Crystal	Symmetry	Method	Magnetic moment per atom [μ_B/atom]
Be13Se15	Pmmn, orthorhombic	r2SCAN+rVV10	0.0
ordered LiMg0.4Cd0.4Zn0.2TeBr	Pmn2_1, orthorhombic	DFT (r2SCAN)	0.0
KMnW2O8	P-1, triclinic	r2SCAN+U	0.0
MgPt2Te2	R-3m	DFT (r2SCAN)	0.0
TlB3O5	C2/c, monoclinic	DFT (r2SCAN)	0.0
ordered In1.5Al0.5O3	R-3, rhombohedral	DFT (r2SCAN)	0.0
Mn6Ga2B	I4/mmm, tetragonal	DFT (r2SCAN)	0.0
Sc2Hf7N10	C2/m	DFT (r2SCAN)	0.0